Calculated properties

We ran GGA-PBEsol on the band of the symmetric C-H stretch of CH3 bonded to C (mixed with the symmetric C-H stretch of CH2 bonded to C and N; 2 modes per cell) at the reacting site after the step O-SiMe3* + SiH2(NEt2)2 → O-SiH2(NEt2)* + SiMe3(NEt2) (earlier: SiMe3(NMe2) binds at O-H and loses NMe2 as HNMe2) on α-cristobalite SiO2(101) with a single-silanol density of 4.9 nm⁻² (simulation cell of 1.6 nm²) (remark: the product may have lower forms) and found that its average length of the stretching bonds is 1.103 angstrom.
When an ordered alloy with Bi on 1 of 8 N sites in AlN (space group P63mc) (wurtzite structure, neutral Al8N7Bi cell of symmetry P3m1, in tension along [0001], other stresses relaxed) is calculated with GGA-PBEsol, the true tensile stress at 1% strain is 2.98 GPa, the true tensile stress at 2.5% strain is 7.25 GPa, the true tensile stress at 5% strain is 13.6 GPa, the true tensile stress at 7.5% strain is 18.5 GPa, the true tensile stress at 8.8% strain is 19.8 GPa and the true tensile stress at 9.4% strain is 20.3 GPa.
When an O atom (bonded to 2 In and 2 Zn; 2.70 Å from the defect) at an O vacancy holding one H (charge -1; as H on metal; the missing O was bonded to 2 In and 2 Zn; nearest metals In at 1.7 Å, In at 2.1 Å, Zn at 2.3 Å, Zn at 2.3 Å and In at 3.2 Å) in amorphous In-Ga-Zn-O (In:Ga:Zn = 4:2:3) is calculated with LAK on r2SCAN geometries (remark: such values missed their lab check; a learned potential made the glass; metals trap two of the electrons, and in HSE06 such forms are almost never as stable as charge +1), the C_Q(¹⁷O) is 2.51 MHz.
When the aqueous cleavage of the Si-N bond of Si(NHSiH3)F2-NHSiH3 (a cluster model of silicon nitride) by HF (3 further explicit waters, etchant at 1 mol/L, associative path) is calculated with LC-ωPBE-D3(BJ)/SMD//B3LYP-D4 (remark: this method missed its lab check), the Gibbs free energy of TS3 (Si-O bond formation) relative to the separated reactants at 25 °C is 15.8 kJ/mol and the Gibbs free energy of the third intermediate (adduct) relative to the separated reactants at 25 °C is -4.2 kJ/mol.
When aqueous-phase Si–N bond scission in the SiCN cluster model Si(CH3)(OH)2-NHSiH3 by HF in the presence of HCl (3 additional explicit water molecules, 1 M preassociated etchant, associative pathway) is calculated with B3LYP-D4/C-PCM (remark: this method missed its lab check; ωB97M-V's Si-N barriers are far below those from measured etch rates), the G(top) − G(bottom) at 25 °C for the two points that set the ωB97M-V barrier is 39.6 kJ/mol.
When Fe on Ga's site next to a vacancy of Ga in wurtzite GaN (space group P63mc) (net spin 2 μB at charge 0 and 3 μB at charge -1) is calculated with HSE (remark: the spin is unsure; may be a broken-symmetry spin state; such energies were too low in their lab check), the vertical photoluminescence energy for electron capture at charge 0 is 1.31 eV, the vertical absorption energy for exciting an electron from the defect at charge -1 to the conduction band is 2.26 eV, the photon energy of vertical emission on hole capture at charge -1, if radiative is 0.95 eV and the vertical hole photoionization energy of the defect in charge state 0 is 1.90 eV.
We ran r²SCAN on a Ga atom (bonded to 4 O; to 5 O without the defect; 3.51 Å from the defect) at interstitial H (charge -1; as a hydroxyl; nearest metals Zn at 2.5 Å, In at 2.6 Å, In at 2.8 Å, In at 2.9 Å and In at 3.3 Å) in amorphous In-Ga-Zn oxide (In:Ga:Zn = 10:1:1) (remark: not checked against measurements; a learned potential made the glass; it may ionize in a larger cell; metals trap two of the electrons, and in HSE06 such forms are almost never as stable as charge +1; without the cell's charged background, about 0.2 eV higher per unit of positive charge; with the core hole its sign may differ) and found that its Ga 1s BE shift (initial state only) vs. mean Ga BE of the defect-free film is 0.09 eV and its change in the atom's initial-state Ga 1s binding energy on introducing the defect is -0.06 eV.
When the Si2H6 adsorption complex on an isolated two-dimensional WSe2 single layer (adsorbed without dissociation, 0.66/nm²) is calculated with r2SCAN+rVV10, the vacuum level shift upon adsorption is 0.00 eV.
We ran PBE0-D3(BJ)//ωB97X-D3(BJ) on the homogeneous gas reaction in which RuHF4 and AlH3 swap ligands to yield RuH2F3 and AlH2F (remark: not checked against measurements; a species has a lower, rearranged form; a species is a high-lying doublet, not what would really form) and found that its Δ_rH(298 K) is -82.6 kJ/mol.
When Al on La's site next to Y on La's site in hexagonal La2O3 (space group P-3m1) (charge +1, spin 1/2, about C1 symmetry, nucleus: O with 1 O at 2.47 Å, 1 Y at 2.47 Å and 4 La at 2.58 to 3.17 Å, with the most spin) is calculated with HSE (remark: a lower, rearranged state exists), the ¹⁷O isotropic hyperfine coupling constant is -43.0 MHz, the ¹⁷O dipolar hyperfine coupling T (A∥ = a_iso + 2T) is -114 MHz, the ¹⁷O nuclear quadrupole coupling e²Qq/h is -13.5 MHz, the asymmetry parameter of the electric-field-gradient (EFG) tensor is 0.06, the Voronoi spin population of the atom is 0.779 electrons and the s-orbital spin population in the atom's PAW sphere is 0.011 electrons.
When Zn on B's site in BN (space group F-43m) (net spin 2 μB at charge +1 and 1 μB at charge 0) is calculated with HISS (remark: such values missed their lab check), the energy released on relaxing charge state +1 from the equilibrium geometry of charge state 0 to its own is 0.38 eV, the Huang–Rhys factor for lattice relaxation after the charge-state change 0 → +1, evaluated in charge state +1 is 4.4, the effective phonon energy ħΩ in charge state +1, along the +1/0 configuration coordinate is 67 meV, the energy released on relaxing charge state 0 from the equilibrium geometry of charge state +1 to its own is 0.47 eV, the Huang–Rhys factor for lattice relaxation after the charge-state change +1 → 0, evaluated in charge state 0 is 4.7 and the effective phonon energy ħΩ in charge state 0, along the +1/0 configuration coordinate is 84 meV.
We ran r2SCAN+rVV10 on the ligand transfer F* + Zn(CH3)2 → CH3* + ZnF(CH3), which hands CH3 to a top In atom (originally bonded to 3 O and 3 F) on fluorinated bixbyite In2O3(111) with 3.4 F/nm² (cell area 1.78 nm²) and found that its difference in zero-point vibrational energy between the transition state and the separated reactants is 0.04 eV and its zero-point vibrational energy correction to the overall reaction energy, separated reactants to separated products is 0.01 eV.
We ran TASK on a Ga dangling bond (backed by two As and one O) with Ge in place of the Ga near the interface of Al2O3 on cation-terminated In0.5Ga0.5As(001) (0.3 Å into the In0.5Ga0.5As from interface 2, the lower cation-terminated (001) face of In0.5Ga0.5As against Al2O3) (remark: one site in one model; one charge is only metastable; the same calculation in HSE06 missed its lab check) and found that its ε(0/-1) − E_VBM, In0.5Ga0.5As is 1.73 eV.
We ran r2SCAN on PBEsol geometries on substitutional Cr on the Nb site at the 1/2⟨111⟩ screw dislocation in Nb (space group Im-3m) (dislocation with b = 1/2⟨111⟩ lying along ⟨111⟩, defect–image distance 8.5 Å along the line) (remark: this method missed its lab check in other metals; relaxed with another moment than this method's; only the best place tried, as it's hardly bound or is repelled) and found that its defect–dislocation interaction energy, with attraction counted as positive is -0.02 eV.
When an O atom (bonded to 3 Ga at 1.90 to 1.95 Å) in amorphous In-Ga-Zn-O (In:Ga:Zn = 1:4:1) (quenched sample no. 7, free of defects) is calculated with HSE06 on r2SCAN geometries (remark: such values missed their lab check; a learned potential made the glass), the C_Q(¹⁷O) is 6.20 MHz.
When the elementary step OH* → H* + O* on the Si-terminated Mo3Si(110) surface bearing 17.7 pre-adsorbed O per nm² (A = 1.35 nm²) is calculated with r2SCAN+rVV10//rev-vdW-DF2 (remark: the same calculation in rev-vdW-DF2 missed its lab check on clean surfaces' barriers; the layer has a lower arrangement that the search missed; the barrier may be too high, as the path starts above the reactants' lowest state; the surface itself rearranges; counts from the reactant's rearranged layer; the top may be too high, as its layer is in a higher form than the reactant's; may include a further rebuilding of the surface), the transition-state destabilization relative to the clean surface, both energies referenced to the gas (positive = less stable) is -0.46 eV.
When the step along [010] on the (100) surface of W (space group Im-3m) (unreconstructed, one layer high, from the vicinal (301) surface with terraces 4.7 Å wide) is calculated with r2SCAN+rVV10 on rescaled PBEsol geometries (remark: such dipoles came out smaller than the few measured ones), the step dipole moment per repeat unit (positive when it reduces the work function) is 0.007 D.
When the reaction AlCl3(g) → AlCl2* + Cl* (dissociative adsorption; the two halves go to the two atoms of one dimer) at whichever two nearby dimer atoms give the lowest path (bare Si and bare Si) on clean silicon (001) surface with the 2×1 reconstruction (simulation cell of area 2.36 nm²) is calculated with RPBE//r2SCAN+rVV10 (remark: not checked against measurements), the reactant adsorption energy (negative if bound) is -1.21 eV, the reaction energy relative to the separated reactants is -1.19 eV and the ΔE_r (separated reactants → product) at the best site found is -1.37 eV.
We ran HSE on a complex of a zirconium substitutional on hafnium and a magnesium substitutional on hafnium in monoclinic HfO2 (space group P21/c) (charge -1, spin 1/2, about C1 symmetry, nucleus: O with 1 Zr at 1.97 Å, 1 Mg at 2.02 Å and 1 Hf at 2.07 Å, 2.77 Å from the atom with the most spin) (remark: this charge is never the stable one) and found that its ¹⁷O A-tensor eigenvalue of smallest magnitude is -1.16 MHz, its principal component of A(¹⁷O) with the second-largest magnitude is -1.21 MHz, its largest-magnitude principal value of the ¹⁷O hyperfine tensor is -12.4 MHz and its core contribution to the ¹⁷O Fermi contact term is 2.87 MHz.
When zinc blende GaN with Mg on 16.7% of the cation sites and Sn on 16.7% of the cation sites (stress-free, one quasi-random Ga32Mg8Sn8N48 cell) is calculated with LDA (remark: not checked against measurements), the energy difference from the wurtzite phase, E − E_wurtzite is 0.6 meV per formula unit.
When InAlP2 (P-4m2) with Si on 1.56% of the P sites (3.4×10²⁰ cm⁻³) (ordered alloy, periodic array of neutral dopants, at the undoped r2SCAN lattice, no spin-orbit coupling) is calculated with r²SCAN (remark: not checked against measurements), the ΔE_V on doping (host-core aligned) is 0.037 eV, the spectral weight retained by the valence band edge is 78 %, the Si character of the VBM is 4.5 %, the VBM exchange splitting ΔE_ex (minority − majority) is -0.067 eV, the shift of the conduction band minimum on doping, referenced to the host atomic cores is 0.009 eV and the CBM spectral weight is 100 %.
We ran ωB97M-V//r2SCAN+rVV10 on the reaction ZrI3* + F* + SiI4(g) → ZrI4* + SiFI3(g) at a top Zr atom (originally bonded to 6 F) on ZrF4(-111) in the β phase (cell area 1.80 nm²) (remark: not checked against measurements) and found that its ligand uptake energy (negative = exothermic) is 0.64 eV.
We ran r2SCAN ΔSCF on HSE06 geometries on an O atom (bonded to 3 Si at 1.75 to 1.89 Å; 1.8 Å from the defect's centre; 1.4 Å into the amorphous SiO2 from the interface) at a Si dangling bond (backed by three O) (charge +1; 1.0 Å into the amorphous SiO2 from the interface) in a stack of SiO2-covered Si(111) (model #2) (remark: atoms' shifts narrowly missed their lab check; one small model of the interface) and found that its O 1s core-level shift with respect to the mean binding energy in the interior of a-SiO2 without the defect is 1.64 eV.
When a nickel substitutional on hafnium in zircon-type HfO4Si (charge -1, spin 3/2, about Cs symmetry, nucleus: O with 1 Si at 1.62 Å, 1 Hf at 2.10 Å and 1 Ni at 2.13 Å, 2.13 Å from the atom with the most spin, mean of 2 alike) is calculated with HSE, the ¹⁷O A-tensor eigenvalue of smallest magnitude is -8.07 MHz, the principal component of A(¹⁷O) with the second-largest magnitude is -8.60 MHz, the largest-magnitude principal value of the ¹⁷O hyperfine tensor is -38.0 MHz and the core contribution to the ¹⁷O Fermi contact term is 7.63 MHz.